Simulation summary

- Ti5Ir3 (space group P4/mmm), Mg substituting for Ti (site 3 of 3), 1 in 20: GGA-PBEsol density of states within about 0.4 eV of the Fermi level 0.794 states/eV per atom
- Nb2Co3Cu(010) slab (space group No. 40), 12.3 Å slab: HSE (remark: doubtful: it includes the strain energy of another functional's geometry) surface energy 2.28 J/m2
- CsCl-type CaPd(110) slab, 14.7 Å slab: GGA-PBEsol surface energy 0.80 J/m2
- Li2B2Se3S (space group No. 5): MACE-MPA-0 (machine-learned potential) volume 17.2 Å³/atom
- TaNbWMo (space group No. 35), neutral Nb antisite on the Mo site, supercell size: 36 atoms: r²SCAN mean outward shift of the defect site's first shell of neighbours 0.027 Å, largest shift of a host atom 0.031 Å
- MgHg3SeTe3(11-20) slab (space group No. 160), 9.1 Å slab: WC ionization energy 5.32 eV
- ordered Sn0.25Ge0.75 (space group No. 160), neutral Sn self-interstitial, supercell size: 32 atoms: r²SCAN density of states within about 0.4 eV of the Fermi level 0.146 states/eV per atom
- NbNi3(0001) slab (space group No. 194), 6.4 Å slab: HSE (remark: doubtful: it includes the strain energy of another functional's geometry) surface energy 2.30 J/m2